elementary step *(CH3)3CNH2 → *CH3C(CH2)(CH3)NH2 + *H on Rh(111) in the presence of 1.9 adsorbed MeCp per nm², 1.57 nm² of surface per periodic cell / harmonic transition-state theory on RPBE//rev-vdW-DF2 (remark: any barrier to entering the layer is left out; may be too fast, as any rise to the separated fragments isn't counted) / log10 of the reactive sticking probability at 300 °C, assuming no blocking by the layer -15.9
Mo((CH3)3CN)2(N(CH3)2)2* → Mo(CH3C(CH2)(CH3)N)((CH3)3CN)(N(CH3)2)2* + H* on Mo(110) with 4.6 CO/nm² preadsorbed, 1.75 nm² of surface per periodic cell / harmonic transition-state theory on RPBE//rev-vdW-DF2 (remark: any barrier to entering the layer is left out; may be too fast, as any rise to the separated fragments isn't counted) / log10 of the reactive sticking probability at 300 °C, assuming no blocking by the layer -17.5
CH3OH(a) → CH2OH(a) + H(a) on the Ru(0001) surface with a preadsorbed oxygen density of 5.9 atoms/nm², 1.02 nm² of surface per periodic cell / harmonic transition-state theory on rev-vdW-DF2 (remark: this method missed its lab check on clean surfaces' barriers; the barrier may be too high, as the path starts above the reactants' lowest state; any barrier to entering the layer is left out) / log10 of the reactive sticking probability at 300 °C, assuming no blocking by the layer -3.7